DFT (r2SCAN) gives CuAl3 (Pmmn) a density of 4.110 g/cm³, a mean distance to the nearest neighbour of 2.580 Å, a lattice constant a of 2.781 Å, a lattice constant b of 3.880 Å, a lattice constant c of 10.82 Å and a mean distance from the Cu site to its 12 nearest neighbours of 2.682 Å.